Simulation summary

DD-r²SCANH with spin-orbit coupling gives CdSc2SeS3 (R-3m) a theoretical E_g of 1.96 eV.
r2SCAN gives the (213) face of VP2 (vanadium diphosphide) (I4/mcm) an E_surf of 1.17 J/m².
HSE06 predicts that beta-BiCsS2 (P2_1/c) has a theoretical E_g of 2.34 eV. Experimentally, BiCsS2 (P21/c) has a band gap of 1.43 eV (β, CsSbS2 type).
r²SCAN+rVV10 gives LiHg2InS4 (I-4) a shallow-donor binding energy in the hydrogenic effective-mass approximation of 15.1 meV, a donor Bohr radius of 35.7 Å and a static permittivity ε_s in the screened Coulomb potential of a point charge of 13.4.
r2SCAN gives Ta2WC3 (Immm) an E_form of -0.36 eV per atom.
r2SCAN predicts that ε1-tricopper germanide (Pmmn) has a shear modulus G of 52 GPa and a Young's modulus (Y) of 139 GPa.
r2SCAN predicts that Rb2InGaF6 (Fm-3m) has a bulk modulus K of 43 GPa.
r²SCAN+rVV10 predicts that Ba11Sb4Te5 (Cc) has a bulk modulus K of 29 GPa.
r²SCAN+U gives VNi7La16O24F16 (P1) a bulk modulus K of 105 GPa.
r2SCAN gives the (10-11) face of Y-Be compound YBe2 (P6/mmm) (remark: on (10−11), C next to Y, H to Be and Y) a r²SCAN barrier height E_b for dissociative chemisorption of gaseous CH4 of 0.73 eV, an energy barrier for CH4 dissociation from the molecularly adsorbed state (r²SCAN) of 0.90 eV and a r2SCAN transition-state energy for CH4 dissociation of 0.73 eV.
r²SCAN+U gives the scandium titanium oxide Sc3TiO6 (Ia-3) a theoretical E_g^dir of 1.85 eV.
r2SCAN predicts that the manganese osmium silicide Mn2Os3Si (I4/mmm) has an E_form of -0.24 eV per atom.
band alignment (HSE06, as a correction to r²SCAN) gives the (10-11) face of palmierite-type strontium orthovanadate (remark: about 1.4 eV more on a face of like energy; the crystal distorts in a learned potential) a lower of the electron and hole barriers from GaN (HSE06, most stable facet) of -0.40 eV.
HSE06 gives TiNiBi4PbBaSi12O36 (P312) a theoretical E_g of 2.67 eV.
r2SCAN predicts that the Y-Ga compound YGa3 (P6_3/mmc) has an E_form of -0.58 eV per atom.
r²SCAN+rVV10 gives the (2-1-13) face of calcium bismuth oxide Ca4BiO6 (R3) (remark: may be polar) an E_surf of 0.76 J/m².